Mg3 O4 Zn1 (P4̄3m); rSCAN (remark: doubtful: it includes the strain energy of another functional's geometry); energy relative to the composition-weighted average of ZnO and MgO in their F4̄3m forms: -7.733 meV per atom